compound  space group  system  method  remark  result
gas-phase dissociation S(OH)(OiPr) → S(OiPr) + OH  -  -  CCSD(T)//ωB97X-D3(BJ)  not checked against measurements  bond dissociation energy at 0 K 3.08 eV
V_N defect in the interface region of Al₂O₃ on GaN(0001)  -  4.1 Å into GaN from interface 1, Ga-polarity (0001) face of GaN touching Al₂O₃, 4 bonds to Ga  TASK  one site in one model; the same calculation in HSE06 missed its lab check  effective correlation energy U (charge +2) -0.17 eV; effective correlation energy U (charge +1) 2.66 eV; effective correlation energy U (charge 0) 0.04 eV
InGaZnO₄  P2/m, no. 10  lithium on the zinc site, cation-ordered cell, M = 2 μB at charge +1, M = 1 μB at charge 0  HISS  from an extrapolated curve; such barriers missed their lab check, and real ones can be far lower  classical capture barrier from the configuration-coordinate curves (electron capture at charge +1) 0.63 eV; Marcus capture barrier (electron capture at charge +1) 0.79 eV; classical capture barrier from the configuration-coordinate curves (hole capture at charge 0) 0.05 eV; Marcus capture barrier (hole capture at charge 0) 0.06 eV
Rh  Fm3̄m, no. 225  close-packed ledge of type A, with a fourfold microfacet, on (111)-oriented surfaces, non-reconstructed (223) vicinal slab, 1 ML step height, 10.8 Å terrace width  LDA on rescaled PBEsol geometries  the same calculation in r2SCAN+rVV10 missed its lab check  step formation energy per period 591 meV; step formation energy per length 222.5 meV/Å
amorphous oxide of Ga and Zn in the atomic ratio 1:2  -  Ga atom (with a share of the trapped electrons; neighbours O at 1.88, 1.90 and 1.97 Å; nearest metal Zn at 2.39 Å; 3.44 Å from the defect) at an O vacancy holding one H (charge -1; as H on metal; the missing O was bonded to 2 Ga and 2 Zn; nearest metals Ga at 1.8 Å, Zn at 2.6 Å, Zn at 2.8 Å, Zn at 3.3 Å and Zn at 3.4 Å)  LAK on r2SCAN geometries  such values missed their lab check; a learned potential made the glass; metals trap two of the electrons, and in HSE06 such forms are almost never as stable as charge +1; includes a lasting rearrangement of the glass  quadrupole coupling C_Q of ⁷¹Ga -25.5 MHz; field-gradient asymmetry η 0.60
gas-phase reaction SbO₂Cl⁻ → SbO₂⁻ + Cl  -  -  ωB97M-V//ωB97X-D3(BJ)  not checked against measurements  dissociation energy at 0 K 2.46 eV
(2×1)-reconstructed Si(100) surface with one Si–OH and one Si–H per dimer, all Si–OH on the same side of the row  -  Cl atom (in Cl2MoO2; bonded to Mo; accepting an H bond from O; one of 2 alike) of reacted MoO2Cl2 (inserted into a surface Si-Si bond), adsorption density 0.85 nm⁻²  HSE06 ΔSCF on r2SCAN+rVV10 geometries  not checked against measurements; other products may be lower; less sure, as electrons probably drifted into a level that the hole pulls down  core-level Cl 2p3/2 binding-energy shift (relative to Cl bonded to Mo in gaseous MoO2Cl2) -3.54 eV
Hf(NEtMe)4 adsorbed on Ru(0001), with a quarter layer of O in hcp hollows (2×2)  -  non-dissociative adsorption, θ = 0.57 nm⁻²  r2SCAN+rVV10  -  net Bader charge on the adsorbate 0.46 e; work function change on adsorption -1.57 eV